Simulation summary

1. hieratite (K₂SiF₆): r2SCAN meta-GGA ε_inf 1.86, minimum optical vibrational frequency 70 cm⁻¹, max. Gamma-point phonon frequency (incl. LO/TO splitting) 806 cm⁻¹, Pekar factor 1/ε∞ − 1/ε_0 0.335
2. TiO₅S in #9: r2SCAN+D4 static εr 11.6
3. LaPbKF₆ in #174: r2SCAN+rVV10 formation energy -3.58 eV/atom
4. V₂ZrO₆F₂ in #164: r2SCAN+rVV10 crystallographic density Dx 3.30 g/cm3, atomization energy per atom 6.15 eV/atom
5. Rh₃NdB₂ in #191: r2SCAN+rVV10, from the Fermi surface direction-averaged plasma frequency 4.92 eV
6. AlIrCa₂ in #160: PBEsol with the coupling to phonons electronic heat capacity coefficient γel 9.25 mJ/(mol K²)
7. NiScP in #189: r2SCAN meta-GGA magnetic moment per atom 0.00 Bohr magnetons per atom
8. BePtPd in #123: r2SCAN meta-GGA (remark: the magnetic order is undecided) maximum local magnetic moment 0.19 μB, μ_0M_s 0.03 T, magnitude of the spin polarization at the Fermi level 24 %, ferromagnetic stabilization energy relative to the lowest competing magnetic order 0.0 meV per magnetic atom